Computed values

According to MS1, hexagonal FeS in P$\bar{6}$m2, no. 187 (at 3 GPa) (remark: not the ground state) has a net magnetic moment of 1.87 μB per atom.
According to r²SCAN, orthorhombic Pd$_{11}$Mn in Immm, no. 71 (remark: not the ground state) has a net magnetic moment of 0.67 μB per atom.